Within transition-state theory on rev-vdW-DF2//r2SCAN+rVV10 (no better than guessing on published processes), the initial uptake of MoO2Cl2 after the inhibitor butanethiol (100 Pa; a layer with a one-molecule gap in each cell wherever it stays) on Si(110), with one H on each top Si atom versus amorphous HfO2 with 6.7 OH per nm² (precursor at 10 Pa) (remark: this method missed its lab check on sticking probabilities; first steps on ideal surfaces, not a film's selectivity; one patch of a glass that a learned potential made; the limits are for a further step that takes 1 s or no time; this approach missed its lab check on selectivity; uptake on H-terminated Si(110) is rough) is found to have a lower limit of log10 of the uptake rate on H-terminated Si(110) over that on HfO2 (250 °C) of -11.4 and a upper limit of log10 of the uptake rate on H-terminated Si(110) over that on HfO2 (250 °C) of -8.8.